Computed values

Crystal & Case & Method & Remark & Result \\
\hline
a bilayer of H-MoSeTe (Te-Mo-Se from the bottom) on H-MoSeTe (Se-Mo-Te from the bottom) in AbA BcB stacking & sites lettered from the bottom, anions in capitals & r2SCAN+rVV10 & not checked against measurements & theoretical band gap 1.33 eV \\
(Zn, Si) co-doped layered hexagonal Al$_{0.67}$Sc$_{0.33}$N with 8.33% Zn and 8.33% Si on the cation sites, layers held flat & stress-free, Al$_{24}$Sc$_{16}$Si$_{4}$Zn$_{4}$N$_{48}$ SQS supercell, one configuration & DFT (PBEsol) & the same calculation in HSE06 missed its lab check & theoretical band gap (counting any defect levels) 1.29 eV \\
tetragonal polymorph of ZrO$_{2}$ (P42/nmc) with 6.25% of its cation sites taken by Sc and 3.12% by W & stress-free, Zr$_{29}$Sc$_{2}$WO$_{64}$ SQS supercell, one configuration & hybrid DFT (HSE06) & not checked against measurements & theoretical band gap (counting any defect levels) 4.68 eV \\
zinc blende GaN with Mg on 12.5% of the cation sites and Mo on 4.17% of the cation sites & stress-free, one quasi-random Ga40Mg6Mo2N48 cell & DFT (PBEsol) & the same calculation in HSE06 missed its lab check & theoretical band gap (counting any defect levels) 0.63 eV \\
polar Pca2₁ phase of HfO$_{2}$ with 6.25 cat.% Sr and compensating vacancies on 3.12% of O sites & (111) film, 0% biaxial strain, Hf$_{30}$Sr$_{2}$O$_{62}$ SQS cell, homogeneous polarization switching via Pbcm with O crossing the cation planes & HSE06 on r2SCAN+rVV10 geometries & - & theoretical band gap (at the transition state) 5.00 eV \\
bilayer of MoSiGeN4 (N-Ge-N-Mo-N-Si-N from the bottom) on WSi2N4 in AbBcBbA BaAcAaB stacking & stacking order: bottom → top, anions: uppercase, in-plane lattices: strained to match & HSE06 on r2SCAN+rVV10 geometries & not checked against measurements & theoretical band gap 1.17 eV \\
polar o-ZrO$_{2}$ co-doped on the cation sublattice with Y (9.38%) and V (9.38%) & zero external stress, single Zr$_{26}$Y$_{3}$V$_{3}$O$_{64}$ SQS cell, concerted ferroelectric switching via tetragonal geometry & HSE06 on r2SCAN+rVV10 geometries & the polar phase is strongly distorted & theoretical band gap (at the transition state) 3.70 eV \\
Y,H-codoped polar orthorhombic Hf$_{0.5}$Zr$_{0.5}$O$_{2}$ (Pca2₁) with Y on 3.12% of cation sites and H on 1.56% of anion sites & stress-free, Zr$_{16}$Hf$_{15}$YO$_{63}$H SQS supercell, one configuration & HSE06 on r2SCAN+rVV10 geometries & not checked against measurements & theoretical band gap (counting any defect levels) 5.67 eV \\